Simulation summary

loss of one H atom from adsorbed HCOOH to the Ru(0001) surface, leaving HCOO* and H*, at a CH3 precoverage of 5.9 per nm², in-plane cell area 1.02 nm² / r2SCAN+rVV10//rev-vdW-DF2 (remark: the same calculation in rev-vdW-DF2 missed its lab check on clean surfaces' barriers; any barrier to entering the layer is left out) / energy of the transition state relative to the gas-phase reactant: -0.67 eV
reaction Si2H6* + Cl* → SiH3SiH2* + HCl* on Ru/Si-terminated CsCl-type RuSi(110) precovered with 7.2 Cl per nm², in-plane cell area 0.97 nm² / rev-vdW-DF2 (remark: the barrier may be far too high, as the path may not begin at the reactant's lowest pose; the layer rearranges into a higher form than its reference, and a lower one may exist) / Si-H distance in the transition state (breaking bond): 2.20 Å / H-Cl distance in the transition state (forming bond): 1.55 Å / magnitude of the transition state's imaginary frequency (rigid slab): 656 cm-1 / net Bader charge on the adsorbate in the transition state: 0.12 e / zero-point correction to the forward barrier: -0.06 eV
initially adsorbate-free Mo(110) slab with S added at an areal density of 1.2 nm⁻², recoil ejection of Mo from the surface, kick along the outward normal to Mo, 10 Mo-Mo and 1 Mo-S bonds to the surface, 1.66 Å below the highest atom, 0.84 nm² cell at 0 K, one trajectory at 7.748 eV recoil / r2SCAN molecular dynamics / force pulling the Mo back (at 14.56 fs): 2.72 eV/Å / force pulling the Mo back (at 27.2 fs): 2.71 eV/Å / force pulling the Mo back (at 44.22 fs): 2.18 eV/Å / force pulling the Mo back (at 63.65 fs): 2.08 eV/Å / force pulling the Mo back (at 82.48 fs): 1.94 eV/Å / force pulling the Mo back (at 112.13 fs): 1.43 eV/Å
an interstitial O2 molecule in amorphous Ga-Zn oxide (Ga:Zn = 5:1) / r2SCAN meta-GGA (remark: a learned potential made the glass; not checked against measurements; it may sooner change its charge at most sites; a lower hop is often missed; one hop doesn't show how mobile it is) / standard deviation over sites beside voids of the lowest single-hop barrier (charge 0, O2 moves to another place): 0.86 eV
β-Ga2O3 (space group C2/m), Ca on Ga's site next to Hf on Ga's site, charge 0, on the Ga site with 6 O at 1.94 to 2.07 Å / r2SCAN meta-GGA (remark: such values missed their lab check) / initial-state O 1s binding-energy shift from the perfect crystal (one atom 1.4 Å from the defect's centre): -0.22 eV / initial-state O 1s binding-energy shift from the perfect crystal (one atom 1.6 Å from the defect's centre): -0.23 eV / initial-state O 1s binding-energy shift from the perfect crystal (one atom 2.6 Å from the defect's centre, the lower in value of 2 sorts there): -0.83 eV / initial-state O 1s binding-energy shift from the perfect crystal (one atom 2.6 Å from the defect's centre, the higher in value of 2 sorts there): 0.30 eV / initial-state O 1s binding-energy shift from the perfect crystal (one atom 2.7 Å from the defect's centre, the lower in value of 2 sorts there): -0.52 eV / initial-state O 1s binding-energy shift from the perfect crystal (one atom 2.7 Å from the defect's centre, the higher in value of 2 sorts there): 0.02 eV
wurtzite AlN co-doped with Ca (8.33% of cation sites) and Ti (8.33% of cation sites), (0001) epitaxial film, -1% biaxial strain, alloy modeled by one Al40Ca4Ti4N48 SQS, polarization reversal of 48 formula units along the lowest path found without constraints / r2SCAN+rVV10 (remark: not checked against measurements) / switching barrier: 85.6 meV per formula unit
α-Al2O3(0001) hydroxylated to 15.3 bridging OH/nm², reaction O-H* + Sn(OMe)4 → O-Sn(OMe)3* + MeOH (first ligand exchange), in-plane supercell area of 1.37 nm² / RPBE//r2SCAN+rVV10 (remark: r2SCAN+rVV10 missed its lab check on barriers) / activation barrier (from the adsorbed state): 0.33 eV / transition-state energy (relative to the separated reactants): 0.30 eV / reverse barrier (from the adsorbed products): 0.21 eV
the aqueous cleavage of the Ge-Si bond of Ge(OH)3-SiH3 (a cluster model of SiGe) by F⁻ with NH4⁺, 3 further explicit waters, etchant at 1 mol/L, its parts already together, associative path / LC-ωPBE-D3(BJ)/SMD//B3LYP-D4 (remark: this method missed its lab check; the change with temperature is unreliable; ωB97M-V's barriers for Ge and SiGe are far above those from measured etch rates) / log10 of the Eyring rate per bond in s⁻¹ (80 °C, 1 mol/L of preassociated etchant): -13.0
Si-Ce co-doped Pbcn HfO2 (3.12 cat.% Si, 3.12 cat.% Ce), zero stress, one Hf30SiCeO64 special quasirandom structure (SQS) / DFT-LDA (remark: not checked against measurements) / shortest edge of the pseudocubic cell: 4.895 Å / middle edge of the pseudocubic cell: 5.121 Å / longest edge of the pseudocubic cell: 5.589 Å
non-crystalline TiSi2O6, one CO2 molecule, guest stationary in the most stable position of one cell, its centre 2.98 Å from the nearest atom of the empty glass, nearest guest–host pair O–Ti at 2.88 Å / r2SCAN+rVV10 (remark: a learned potential made the glass; for the intact gas, which may also react with the glass) / Bader charge of the molecule: -0.02 e / longest bond length in the molecule: 1.173 Å / largest displacement of an atom of the glass: 0.10 Å / strain energy of the glass: 0.04 eV
monoclinic HfO2 (space group P21/c), Ba on Hf's site next to interstitial Cu, in its lowest form at each charge / r2SCAN meta-GGA (remark: not checked against measurements) / relaxation volume (charge 0): 26.9 Å³
reaction Co(iPr-dad)2* → Co(CH3CH(CH3)NCHCNCH(CH3)CH3)(iPr-dad)* + H* on Co/Si-terminated CoSi(100) precovered with 20.5 Co per nm², 1.56 nm² cell, iPr-dad: 1,4-diisopropyl-1,4-diazabutadiene / harmonic transition-state theory on RPBE//rev-vdW-DF2 (remark: may include the slab's own magnetism; the surface itself rearranges; DFT didn't follow the whole path; may be too fast, as any rise to the separated fragments isn't counted) / log10 of the forward rate constant in s⁻¹ (200 °C): 4.8 / log10 of the forward rate constant in s⁻¹ (300 °C): 6.2 / log10 of the forward rate constant in s⁻¹ (400 °C): 7.2